Relaxed structures from a DFT study of interstitial H near the interface of Si3N4 on Si(111)

They can include metastable forms and reference structures, such as a clean host or a free molecule. Learned potentials proposed many of the starting structures, and made any amorphous part.

A periodic cell (H26N83Si172, net moment 1 μB), relaxed in r2SCAN:
281
Lattice="11.5491 0 0 0 13.3358 0 -0.9832 0.6514 26.3475" pbc="T T T"
Si 1.611 3.392 0.495
Si 7.426 6.51 0.451
Si 11.141 6.687 0.464
Si 3.614 6.927 0.563
Si 11.223 0.314 0.732
Si 5.273 3.603 0.703
Si 1.787 10.187 0.658
Si 5.685 10.213 0.715
Si 3.491 0.192 0.773
Si 9.319 10.241 0.924
Si 9.342 3.389 1.001
Si 7.491 0.187 1.147
Si 1.642 5.692 1.179
Si 11.316 9.004 1.259
Si 7.472 8.859 1.387
Si 5.44 5.764 1.527
Si 3.684 9.101 1.454
Si 1.573 12.4 1.496
Si 3.484 2.388 1.577
Si 7.257 2.48 1.608
Si 9.321 5.671 1.59
Si 5.465 12.412 1.55
Si 11.323 2.414 1.721
Si 9.432 12.423 1.804
Si 1.671 5.695 3.666
Si 11.325 9.021 3.717
Si 7.447 8.989 3.791
Si 3.636 9.057 3.813
Si 3.556 2.396 3.923
Si 7.383 2.425 3.948
Si 9.351 5.722 3.925
Si 5.51 5.752 3.89
Si 1.631 12.404 3.869
Si 5.483 12.419 3.892
Si 11.306 2.386 4.031
Si 9.425 12.396 4.084
Si 1.691 7.909 4.534
Si 3.564 4.626 4.644
Si 11.313 4.637 4.648
Si 9.397 7.958 4.619
Si 3.571 11.273 4.609
Si 7.419 11.255 4.604
Si 5.481 1.295 4.725
Si 7.419 4.634 4.71
Si 5.523 7.959 4.677
Si 11.332 11.216 4.687
Si 1.67 1.263 4.76
Si 9.328 1.31 4.752
Si 1.691 7.911 6.929
Si -0.258 4.614 7.012
Si 3.588 4.605 7.036
Si 5.517 7.958 7.03
Si 9.379 7.95 6.984
Si -0.233 11.276 7.026
Si 3.59 11.273 6.951
Si 7.411 11.283 6.978
Si 1.682 1.276 7.11
Si 5.507 1.296 7.079
Si 9.335 1.288 7.101
Si 7.444 4.626 7.051
Si 1.688 10.143 7.714
Si 9.352 10.182 7.713
Si -0.239 6.83 7.756
Si 3.603 6.816 7.804
Si 7.439 6.848 7.791
Si 5.497 10.187 7.799
Si -0.265 13.518 7.844
Si 3.61 13.455 7.819
Si 1.643 3.523 7.865
Si 5.54 3.526 7.881
Si 9.357 3.506 7.861
Si 7.403 13.493 7.872
H 3.651 2.35 9.065
Si 1.685 10.167 10.036
Si 9.351 10.192 10.035
Si -0.241 6.827 10.104
Si 7.426 6.843 10.14
Si 9.34 3.481 10.239
Si 1.59 3.558 10.245
Si 3.627 6.788 10.174
Si 5.498 10.183 10.163
Si 3.627 13.398 10.158
Si -0.26 13.557 10.215
Si 5.619 3.554 10.275
Si 7.395 13.489 10.267
Si 3.599 2.382 10.679
Si -0.262 9.08 10.716
Si 3.558 9.025 10.841
Si 7.452 9.073 10.841
Si 9.354 5.739 10.875
Si 1.672 12.373 10.884
Si 9.369 12.375 10.889
Si 1.67 5.781 11.021
Si -0.3 2.448 11.131
Si 5.562 5.755 11.125
Si 5.485 12.343 11.136
Si 7.457 2.349 11.183
Si -0.273 9.078 13.003
Si 3.62 2.344 13.078
Si 9.36 5.806 13.194
Si 3.48 9.047 13.153
Si 7.404 9.082 13.159
Si 9.383 12.344 13.21
Si 1.668 12.442 13.213
Si 1.777 5.81 13.404
Si -0.297 2.574 13.558
Si 5.602 5.744 13.565
Si 5.411 12.31 13.569
Si 7.479 2.307 13.652
Si 9.369 8.047 13.878
Si -0.201 11.249 13.892
Si 1.67 1.363 13.995
Si 5.438 8.096 14.007
Si 7.46 11.241 14.036
Si 3.65 4.479 14.062
Si 1.534 8.063 14.082
Si -0.249 5.036 14.208
Si 3.39 11.124 14.178
Si 9.543 1.065 14.3
Si 5.322 1.21 14.326
Si 7.64 4.66 14.345
H 7.655 11.031 15.504
N 9.682 8.224 15.597
N 5.394 8.709 15.627
N 0.147 11.218 15.631
N 1.961 1.439 15.707
N 3.532 3.862 15.663
H 7.097 2.146 15.789
N -0.54 5.872 15.825
N 1.04 8.431 15.804
N 3.001 10.458 15.82
N 9.856 13.584 15.859
N 8.094 4.815 16.042
H 9.367 9.115 15.973
N 4.78 1.224 16.059
H 6.151 8.372 16.218
H 1.558 0.741 16.337
Si 3.342 2.23 16.295
Si -0.421 7.617 16.318
Si 1.331 10.107 16.328
Si 9.722 5.008 16.642
Si 4.305 9.576 16.63
H -0.301 3.169 16.661
Si -0.578 12.397 16.662
N 7.155 2.249 16.802
N 10.274 3.383 16.844
Si 8.77 13.357 17.195
Si 7.101 3.941 17.259
Si 4.021 4.388 17.257
N 7.049 13.009 17.261
Si 5.946 1.147 17.367
N 5.624 4.617 17.493
H 3.227 7.632 17.505
H 8.191 7.848 17.538
H 3.522 12.43 17.579
H 1.986 5.429 17.657
N 5.223 10.573 17.677
N 9.678 11.906 17.667
N 0.662 13.056 17.725
N 3.661 8.507 17.791
N 3.253 2.866 17.874
N 2.929 5.522 18.021
N 0.998 10.402 18.028
Si 6.618 11.503 18.035
N 10.844 8.155 18.05
H 0.34 0.571 18.181
N 9.59 5.801 18.168
Si 9.642 2.714 18.279
N 9.386 1.04 18.43
Si 9.283 7.426 18.407
N 7.856 10.358 18.53
N 3.226 12.162 18.513
N 8.168 3.609 18.639
Si 1.561 11.938 18.712
H 10.124 5.378 18.92
N 5.132 1.431 19.007
Si 0.092 9.337 19.043
H 0.162 3.506 19.15
Si 9.251 11.212 19.139
Si 4.46 11.157 19.179
Si 4.441 8.375 19.299
Si 3.756 2.549 19.439
N -0.598 2.895 19.424
N 6.134 8.114 19.367
H 7.336 1.066 19.543
N 5.895 12.068 19.481
Si 3.074 5.57 19.734
Si 7.35 9.253 19.68
Si 8.698 0.665 19.942
H 1.651 1.667 19.919
N 8.482 7.774 19.999
N 10.35 10.155 20.009
N 3.711 7.115 20.141
Si 7.789 4.179 20.171
Si 5.587 13.585 20.167
N 4.059 4.153 20.261
N 6.601 5.414 20.281
N 4.133 9.811 20.264
N 8.601 12.327 20.313
N 1.188 8.997 20.358
N 1.508 11.967 20.445
N 2.438 1.973 20.486
N 1.521 6.103 20.526
Si 6.83 7.012 20.468
Si 2.206 7.681 20.828
H 9.086 7.876 20.822
N 9.282 4.521 20.935
Si 10.377 3.158 20.998
N 9.174 1.815 21.154
N 6.772 3.238 21.23
Si 5.501 4.409 21.216
N 7.205 9.935 21.217
N 4.375 12.955 21.263
Si 1.365 10.487 21.374
N 6.571 0.656 21.567
Si 2.773 12.509 21.621
Si 7.746 11.55 21.715
N 0.336 3.91 21.784
Si 10.216 10.104 21.788
Si 0.663 5.571 21.9
Si 7.612 1.962 21.97
Si 3.774 9.644 22.035
N 6.529 7.355 22.141
Si 2.071 1.957 22.202
N 2.747 10.932 22.338
N 2.739 8.251 22.373
Si 9.426 5.039 22.524
N -0.84 6.208 22.519
Si 6.607 8.975 22.549
N 0.153 10.438 22.52
N 9.125 11.171 22.605
Si 5.492 13.139 22.57
N 9.612 8.699 22.76
N 2.423 13.674 22.768
N 5.18 4.99 22.862
N 6.536 11.894 23.009
H 2.607 5.483 23.099
N 5.083 9.551 23.069
N 0.597 1.918 23.189
N 3.331 2.694 23.24
N 8.051 5.507 23.319
N 1.687 5.883 23.281
N 9.953 3.621 23.411
Si 6.452 6.113 23.385
Si 0.101 3.525 23.49
Si 10.487 7.477 23.65
N 7.814 1.907 23.667
Si 1.98 7.544 23.773
Si 8.91 9.925 23.796
Si 3.298 1.077 24.025
Si 4.387 3.856 23.996
N 4.963 13.912 24.01
N 0.431 8.209 24.133
N 7.292 9.535 24.085
Si 5.948 10.658 24.074
Si 0.202 9.949 24.179
Si 6.357 1.533 24.558
Si 9.123 2.673 24.588
Si 0.586 1.707 24.898
N 5.603 2.993 24.865
N 10.181 10.173 24.907
Si 8.35 5.705 25.002
H 3.916 7.967 24.964
H 2.046 11.187 24.974
N 6.726 6.453 25.15
N 9.681 6.876 25.127
N 0.636 3.487 25.164
H 6.286 3.67 25.205
N 2.969 7.659 25.168
H 4.949 12.262 25.219
H 3.332 5.548 25.32
N 1.143 10.837 25.268
H 10.143 11.104 25.306
N 2.164 0.994 25.382
N 10.349 1.469 25.351
N 3.862 4.687 25.388
N 5.058 11.259 25.378
N 8.536 4.039 25.598
H 7.67 13.332 25.599
H 8.143 11.286 25.836
N 7.069 0.768 25.86

A periodic cell (H26N83Si172, charge -1), relaxed in r2SCAN:
281
Lattice="11.5491 0 0 0 13.3358 0 -0.9832 0.6514 26.3475" pbc="T T T"
Si 7.41 6.519 0.445
Si 11.124 6.7 0.446
Si 1.594 3.399 0.49
Si 3.594 6.935 0.561
Si 11.207 0.319 0.737
Si 5.257 3.611 0.706
Si 1.768 10.192 0.664
Si 5.668 10.21 0.707
Si 3.477 0.194 0.774
Si 9.302 10.247 0.927
Si 9.328 3.397 0.993
Si 7.475 0.191 1.148
Si 1.613 5.706 1.147
Si 11.296 9.008 1.271
Si 7.456 8.863 1.39
Si 5.424 5.778 1.52
Si 3.666 9.107 1.459
Si 1.558 12.405 1.498
Si 5.45 12.402 1.526
Si 3.464 2.392 1.571
Si 7.245 2.485 1.602
Si 9.312 5.684 1.567
Si 11.305 2.423 1.718
Si 9.417 12.429 1.809
Si 1.628 5.706 3.611
Si 11.303 9.028 3.721
Si 7.428 8.993 3.792
Si 3.613 9.056 3.816
Si 3.54 2.401 3.912
Si 7.368 2.429 3.939
Si 9.351 5.74 3.896
Si 5.494 5.763 3.878
Si 1.614 12.409 3.867
Si 5.458 12.391 3.858
Si 11.284 2.393 4.026
Si 9.406 12.399 4.089
Si 1.667 7.903 4.521
Si 11.298 4.641 4.638
Si 3.519 4.652 4.57
Si 9.381 7.963 4.615
Si 3.551 11.27 4.604
Si 7.403 11.256 4.601
Si 1.654 1.27 4.736
Si 5.47 1.27 4.667
Si 9.31 1.314 4.742
Si 7.42 4.646 4.663
Si 5.506 7.963 4.67
Si 11.319 11.222 4.686
Si 3.508 4.644 6.925
Si 1.679 7.906 6.921
Si 5.497 1.242 6.991
Si 7.46 4.641 6.985
Si 11.266 4.611 7.008
Si 9.362 7.943 6.984
Si 5.503 7.958 7.026
Si -0.242 11.275 7.025
Si 3.577 11.274 6.951
Si 7.4 11.291 6.981
Si 1.667 1.28 7.083
Si 9.323 1.288 7.092
Si 5.472 3.523 7.367
Si 1.679 10.136 7.709
Si 9.342 10.179 7.707
Si 1.637 3.52 7.836
Si -0.249 6.826 7.752
Si 3.595 6.811 7.799
Si 7.419 6.838 7.796
Si 5.489 10.19 7.798
Si -0.272 13.519 7.836
Si 3.595 13.47 7.794
Si 9.334 3.498 7.866
Si 7.394 13.501 7.874
H 5.743 3.575 9.06
Si 1.699 10.169 10.036
Si 9.356 10.174 10.031
Si -0.224 6.812 10.102
Si 7.425 6.813 10.149
Si 3.65 13.458 10.126
Si 1.668 3.524 10.215
Si 3.642 6.762 10.175
Si 5.502 10.18 10.163
Si -0.244 13.548 10.209
Si 9.361 3.472 10.253
Si 7.405 13.482 10.276
Si 5.625 3.493 10.653
Si -0.244 9.072 10.71
Si 3.568 9.007 10.835
Si 7.454 9.055 10.833
Si 3.61 2.342 10.853
Si 9.369 5.729 10.878
Si 1.707 12.389 10.869
Si 9.384 12.361 10.883
Si 1.692 5.751 11.012
Si -0.249 2.436 11.115
Si 5.484 12.351 11.119
Si 5.566 5.766 11.204
Si 7.531 2.305 11.281
Si -0.266 9.077 12.999
Si 3.608 2.34 13.145
Si 9.367 5.798 13.198
Si 3.491 9.035 13.151
Si 7.412 9.075 13.152
Si 9.392 12.345 13.205
Si 1.682 12.445 13.207
Si 1.785 5.801 13.404
Si -0.283 2.561 13.55
Si 5.603 5.751 13.619
Si 5.414 12.31 13.561
Si 7.513 2.284 13.697
Si 9.378 8.042 13.874
Si -0.19 11.248 13.885
Si 1.67 1.351 14.043
Si 5.452 8.1 14.027
Si 7.465 11.24 14.022
Si 3.648 4.474 14.096
Si 1.539 8.057 14.075
Si -0.241 5.027 14.21
Si 3.397 11.117 14.17
Si 9.553 1.059 14.314
Si 5.327 1.204 14.348
Si 7.649 4.653 14.359
H 7.656 11.033 15.492
N 9.69 8.22 15.595
N 5.421 8.755 15.631
N 0.157 11.216 15.63
N 3.524 3.866 15.698
N 1.948 1.436 15.756
H 7.102 2.139 15.806
N -0.531 5.867 15.833
N 1.048 8.426 15.804
N 3.005 10.458 15.819
N 9.872 13.578 15.87
H 9.382 9.115 15.966
N 4.777 1.221 16.081
N 8.104 4.813 16.058
H 6.201 8.458 16.213
Si 3.336 2.229 16.32
Si -0.414 7.612 16.315
Si 1.337 10.103 16.324
H 1.533 0.759 16.401
Si 4.309 9.587 16.632
H -0.296 3.156 16.664
Si 9.733 5.004 16.651
Si -0.572 12.388 16.663
N 7.154 2.25 16.819
N 10.283 3.379 16.858
Si 8.778 13.353 17.198
Si 7.106 3.942 17.269
Si 4.023 4.387 17.28
N 7.053 13.01 17.27
Si 5.946 1.149 17.381
N 5.629 4.616 17.511
H 3.229 7.635 17.499
H 8.197 7.842 17.538
H 3.521 12.435 17.584
H 1.99 5.423 17.665
N 5.222 10.579 17.687
N 9.68 11.898 17.668
N 0.654 13.05 17.741
N 3.666 8.508 17.787
N 3.251 2.867 17.899
N 2.929 5.524 18.035
N 10.847 8.155 18.05
N 1.005 10.398 18.028
Si 6.618 11.506 18.04
H 0.31 0.55 18.209
N 9.599 5.798 18.177
Si 9.647 2.71 18.289
N 9.39 1.036 18.436
Si 9.288 7.423 18.407
N 7.854 10.356 18.53
N 3.226 12.165 18.518
N 8.174 3.606 18.648
Si 1.561 11.934 18.716
H 10.121 5.373 18.936
N 5.132 1.432 19.023
Si 0.092 9.338 19.041
Si 9.249 11.209 19.139
H 0.158 3.504 19.168
Si 4.46 11.159 19.184
Si 4.439 8.374 19.297
N -0.597 2.888 19.441
N 6.132 8.111 19.365
H 7.335 1.067 19.547
Si 3.756 2.547 19.458
N 5.895 12.068 19.489
Si 3.072 5.57 19.745
Si 7.348 9.25 19.678
Si 8.695 0.663 19.945
H 1.637 1.703 19.919
N 8.482 7.773 19.997
N 10.349 10.156 20.008
N 3.709 7.117 20.144
Si 7.789 4.176 20.177
Si 5.584 13.584 20.176
N 4.057 4.153 20.273
N 6.601 5.41 20.284
N 4.131 9.811 20.263
N 8.597 12.325 20.311
N 1.185 8.997 20.359
N 1.507 11.964 20.448
N 2.433 1.967 20.495
N 1.52 6.104 20.532
Si 6.83 7.009 20.466
Si 2.203 7.682 20.829
H 9.083 7.878 20.823
N 9.281 4.52 20.938
Si 10.373 3.154 21.014
N 9.169 1.811 21.16
N 6.769 3.235 21.234
Si 5.5 4.409 21.221
N 7.201 9.933 21.213
N 4.37 12.955 21.268
Si 1.362 10.486 21.377
N 6.569 0.652 21.573
Si 2.768 12.508 21.625
Si 7.738 11.549 21.711
N 0.337 3.912 21.789
Si 10.213 10.11 21.785
Si 0.66 5.573 21.905
Si 7.608 1.959 21.975
Si 3.771 9.642 22.033
N 6.526 7.353 22.135
Si 2.062 1.953 22.208
N 2.745 10.93 22.34
N 2.734 8.252 22.372
Si 9.42 5.042 22.526
N 10.704 6.21 22.515
Si 6.604 8.972 22.545
N 0.148 10.447 22.52
N 9.118 11.175 22.6
Si 5.486 13.137 22.577
N 9.607 8.705 22.747
N 2.417 13.67 22.773
N 5.173 4.991 22.861
N 6.527 11.888 23.007
H 2.602 5.488 23.107
N 5.08 9.543 23.063
N 0.585 1.912 23.187
N 3.322 2.692 23.242
N 8.044 5.507 23.316
N 1.682 5.89 23.285
N 9.945 3.615 23.4
Si 6.446 6.113 23.384
Si 0.094 3.52 23.491
Si 10.48 7.484 23.641
N 7.808 1.905 23.669
Si 1.973 7.551 23.773
Si 8.904 9.926 23.79
Si 3.289 1.075 24.032
Si 4.378 3.857 23.997
N 4.956 13.912 24.012
N 0.423 8.216 24.122
N 7.288 9.531 24.078
Si 5.941 10.65 24.07
Si 0.194 9.955 24.18
Si 6.351 1.534 24.561
Si 9.115 2.675 24.588
Si 0.573 1.704 24.899
N 5.597 2.995 24.86
N 10.172 10.172 24.9
Si 8.34 5.714 25.002
H 3.909 7.971 24.966
H 2.037 11.188 24.985
N 6.713 6.459 25.14
N 9.666 6.892 25.106
N 0.625 3.485 25.159
H 6.275 3.672 25.208
N 2.959 7.673 25.166
H 4.943 12.252 25.215
N 10.337 1.47 25.35
H 3.317 5.548 25.316
N 1.129 10.843 25.271
H 10.128 11.093 25.32
N 2.151 0.992 25.381
N 3.853 4.691 25.385
N 5.039 11.246 25.364
N 8.53 4.044 25.589
H 7.668 13.338 25.605
H 8.129 11.289 25.835
N 7.061 0.77 25.862

A periodic cell (H26N83Si172, net moment 1 μB), relaxed in r2SCAN:
281
Lattice="11.5491 0 0 0 13.3358 0 -0.9832 0.6514 26.3475" pbc="T T T"
Si 7.42 6.513 0.442
Si 11.132 6.694 0.442
Si 1.603 3.394 0.485
Si 3.605 6.93 0.555
Si 11.213 0.314 0.73
Si 5.266 3.604 0.698
Si 1.777 10.187 0.656
Si 5.675 10.206 0.704
Si 3.481 0.189 0.769
Si 9.31 10.242 0.921
Si 9.336 3.393 0.992
Si 7.482 0.184 1.14
Si 1.624 5.7 1.146
Si 11.306 9.005 1.257
Si 7.464 8.859 1.383
Si 5.433 5.77 1.513
Si 3.674 9.101 1.453
Si 1.563 12.399 1.491
Si 5.455 12.401 1.524
Si 3.474 2.387 1.564
Si 7.252 2.479 1.594
Si 9.322 5.677 1.569
Si 11.314 2.417 1.712
Si 9.423 12.423 1.802
Si 1.638 5.706 3.614
Si 11.314 9.024 3.715
Si 7.44 8.989 3.788
Si 3.623 9.055 3.811
Si 3.545 2.396 3.904
Si 7.378 2.423 3.93
Si 9.359 5.734 3.895
Si 5.501 5.759 3.871
Si 1.621 12.402 3.862
Si 5.472 12.392 3.855
Si 11.294 2.388 4.02
Si 9.415 12.395 4.082
Si 1.678 7.905 4.525
Si 3.527 4.646 4.567
Si 11.306 4.637 4.639
Si 9.389 7.958 4.617
Si 3.56 11.272 4.604
Si 7.41 11.254 4.6
Si 1.66 1.264 4.737
Si 5.475 1.268 4.66
Si 9.319 1.31 4.742
Si 7.428 4.644 4.657
Si 5.514 7.961 4.669
Si 11.324 11.217 4.685
Si 3.509 4.643 6.927
Si 1.684 7.908 6.925
Si 3.581 11.274 6.95
Si 5.499 1.236 6.991
Si 7.466 4.643 6.982
Si 11.271 4.612 7.011
Si 9.365 7.942 6.984
Si 5.506 7.96 7.023
Si -0.241 11.272 7.024
Si 7.402 11.287 6.978
Si 1.667 1.275 7.082
Si 9.328 1.286 7.091
Si 5.481 3.519 7.396
Si 1.682 10.141 7.715
Si 9.343 10.178 7.711
Si 1.636 3.514 7.839
Si -0.247 6.827 7.758
Si 3.599 6.813 7.803
Si 7.418 6.84 7.797
Si 5.489 10.189 7.8
Si -0.272 13.515 7.841
Si 3.594 13.469 7.796
Si 9.335 3.496 7.868
Si 7.399 13.501 7.875
H 5.734 3.587 9.063
Si 1.695 10.174 10.04
Si 9.353 10.178 10.034
Si -0.23 6.817 10.106
Si 3.645 13.458 10.13
Si 1.657 3.528 10.219
Si 3.633 6.77 10.179
Si 7.42 6.818 10.152
Si 5.498 10.183 10.165
Si -0.251 13.55 10.212
Si 9.351 3.478 10.254
Si 7.399 13.485 10.277
Si 5.604 3.501 10.664
Si -0.249 9.077 10.715
Si 3.562 9.015 10.842
Si 7.449 9.061 10.838
Si 3.595 2.342 10.86
Si 9.362 5.736 10.883
Si 1.699 12.393 10.875
Si 9.376 12.364 10.887
Si 1.684 5.756 11.018
Si -0.263 2.44 11.119
Si 5.478 12.354 11.125
Si 5.556 5.777 11.208
Si 7.518 2.309 11.28
Si -0.273 9.081 13.003
Si 3.597 2.343 13.153
Si 9.358 5.804 13.203
Si 3.482 9.04 13.158
Si 7.404 9.08 13.156
Si 9.384 12.349 13.21
Si 1.675 12.449 13.213
Si 1.777 5.806 13.408
Si -0.292 2.57 13.557
Si 5.596 5.758 13.629
Si 5.405 12.313 13.566
Si 7.504 2.288 13.706
Si 9.37 8.048 13.878
Si -0.197 11.253 13.89
Si 1.659 1.355 14.05
Si 5.444 8.106 14.031
Si 7.457 11.244 14.026
Si 3.64 4.479 14.101
Si 1.531 8.062 14.079
Si -0.249 5.033 14.212
Si 3.39 11.121 14.176
Si 9.548 1.063 14.318
Si 5.318 1.206 14.352
Si 7.642 4.658 14.365
H 7.648 11.036 15.495
N 9.684 8.226 15.596
N 5.416 8.76 15.632
N 0.152 11.221 15.63
N 3.517 3.867 15.699
N 1.94 1.439 15.759
H 7.086 2.143 15.805
N -0.539 5.871 15.83
N 1.041 8.431 15.803
N 3 10.461 15.82
N 9.864 13.579 15.868
H 9.371 9.117 15.972
N 4.77 1.224 16.081
N 8.099 4.816 16.058
H 6.193 8.457 16.216
Si 3.33 2.231 16.325
Si -0.421 7.617 16.318
Si 1.332 10.107 16.328
H 1.524 0.763 16.406
Si 4.304 9.59 16.636
H -0.296 3.163 16.669
Si 9.729 5.005 16.653
Si -0.577 12.392 16.667
N 7.148 2.251 16.817
N 10.278 3.379 16.848
Si 8.771 13.353 17.199
Si 7.101 3.943 17.271
Si 4.019 4.39 17.281
N 7.047 13.01 17.268
Si 5.942 1.149 17.383
N 5.625 4.62 17.505
H 3.226 7.636 17.501
H 8.194 7.836 17.538
H 3.52 12.436 17.586
H 1.985 5.423 17.67
N 5.218 10.581 17.688
N 9.675 11.899 17.667
N 0.65 13.054 17.742
N 3.662 8.509 17.788
N 3.249 2.869 17.9
N 2.926 5.527 18.035
N 10.844 8.156 18.049
N 1 10.401 18.028
Si 6.615 11.506 18.042
H 0.305 0.553 18.212
N 9.601 5.797 18.179
Si 9.644 2.71 18.284
N 9.386 1.036 18.434
Si 9.285 7.422 18.41
N 7.852 10.357 18.53
N 3.223 12.167 18.519
N 8.171 3.607 18.645
Si 1.559 11.937 18.718
H 10.131 5.375 18.933
N 5.131 1.432 19.022
Si 0.09 9.338 19.043
Si 9.247 11.209 19.139
H 0.162 3.501 19.156
Si 4.457 11.161 19.187
Si 4.438 8.376 19.298
N -0.596 2.889 19.429
N 6.131 8.112 19.365
H 7.335 1.065 19.548
Si 3.755 2.548 19.459
N 5.894 12.069 19.491
Si 3.072 5.572 19.745
Si 7.346 9.251 19.679
Si 8.696 0.663 19.945
H 1.642 1.688 19.92
N 8.48 7.774 19.998
N 10.348 10.155 20.008
N 3.709 7.118 20.145
Si 7.789 4.177 20.175
Si 5.584 13.585 20.176
N 4.057 4.153 20.273
N 6.601 5.411 20.282
N 4.13 9.811 20.265
N 8.597 12.325 20.312
N 1.185 8.998 20.358
N 2.434 1.966 20.495
N 1.52 6.104 20.531
Si 6.828 7.009 20.465
N 1.506 11.965 20.45
Si 2.203 7.682 20.828
H 9.081 7.877 20.824
N 9.283 4.518 20.934
Si 10.376 3.154 21.002
N 9.173 1.811 21.157
N 6.771 3.236 21.232
Si 5.502 4.408 21.219
N 7.202 9.933 21.216
N 4.371 12.954 21.27
Si 1.363 10.485 21.377
N 6.569 0.654 21.574
Si 2.769 12.507 21.626
Si 7.74 11.548 21.713
N 0.337 3.91 21.784
Si 10.213 10.108 21.785
Si 0.661 5.571 21.902
Si 7.61 1.96 21.972
Si 3.771 9.642 22.035
N 6.526 7.353 22.136
Si 2.064 1.951 22.207
N 2.745 10.929 22.342
N 2.733 8.251 22.373
Si 9.424 5.039 22.521
N 10.705 6.209 22.513
Si 6.605 8.971 22.546
N 0.148 10.442 22.52
N 9.12 11.173 22.603
Si 5.488 13.136 22.576
N 9.608 8.702 22.75
N 2.418 13.669 22.774
N 5.177 4.989 22.862
N 6.53 11.889 23.008
H 2.602 5.483 23.105
N 5.081 9.543 23.065
N 0.588 1.912 23.186
N 3.325 2.69 23.243
N 8.046 5.505 23.312
N 1.682 5.885 23.285
N 9.949 3.619 23.405
Si 6.448 6.112 23.381
Si 0.097 3.521 23.486
Si 10.482 7.48 23.639
N 7.811 1.907 23.667
Si 1.973 7.546 23.771
Si 8.906 9.925 23.791
Si 3.293 1.073 24.029
Si 4.383 3.854 23.994
N 4.959 13.909 24.015
N 0.424 8.211 24.128
N 7.289 9.53 24.082
Si 5.944 10.65 24.069
Si 0.196 9.95 24.178
Si 6.354 1.532 24.558
Si 9.119 2.674 24.584
Si 0.578 1.703 24.895
N 5.6 2.993 24.864
N 10.175 10.173 24.904
Si 8.345 5.708 24.994
H 3.909 7.981 24.958
H 2.041 11.185 24.975
N 6.72 6.454 25.142
N 9.671 6.884 25.109
N 0.631 3.483 25.158
H 6.284 3.67 25.198
N 2.964 7.667 25.163
H 4.94 12.252 25.211
N 10.342 1.468 25.349
H 3.332 5.553 25.312
N 1.137 10.837 25.268
H 10.135 11.104 25.302
N 2.154 0.99 25.38
N 3.858 4.69 25.383
N 5.046 11.248 25.367
N 8.533 4.042 25.59
H 7.668 13.328 25.594
H 8.135 11.285 25.831
N 7.069 0.765 25.857
